Computed values

According to PBEsol, ZnSe (zinc selenide) (space group P3m1, trigonal) has a lowest optical phonon at the zone centre (negative if imaginary) of 25.28 cm⁻¹, a mean lattice thermal conductivity at 300 K of 13.48 W/(m K), a lattice thermal conductivity across the c axis at 300 K of 13.92 W/(m K), a lattice thermal conductivity along the c axis at 300 K of 12.61 W/(m K) and a mean lattice thermal conductivity at 300 K with a single isotope of each element of 14.00 W/(m K). Experiment gives ZnSe (F-43m) a thermal conductivity of 18 W/(m K) (300 K, CVD material) and a thermal conductivity of 18 W/(m K) (polycrystal, CVD). Experiment gives ZnSe (sphalerite, F-43m) a thermal conductivity of 19 W/(m K).
At the HSE06 level, CdLa2N2 (space group I4/mmm) (remark: doubtful: it includes the strain energy of another functional's geometry) shows a formation energy of -1.0 eV/atom.